Crystal	Space group	System	Functional	Remark	DOS near EF (about ±0.2 eV) [states/eV per atom]
WMoP2As2	Cm	-1% uniaxial strain along [001]	TPSS	-	0.181
ZrGeH3	Cmcm	on the lattice of ZrPbH3	PW91	-	0.211
Cu1 O2 Tl1	P4/mmm	pressure: 12 GPa, input structure: P4/mmm	PW91	doubtful	0.317
InAlO3	Pm-3m	-	optB86b-vdW	-	0.268
GaAlNAs	R3m	on the lattice of GaAlNP	GGA-PBEsol	-	0.202
MgZnGeSb2	P-6m2	-	GGA-PBEsol	-	0.385
Al4 Co1 Pt1	I422	-	GGA-PBE	-	0.553
ZrSeTe	-	sheet, on the lattice of MoSeTe	GGA-PBE	-	1.032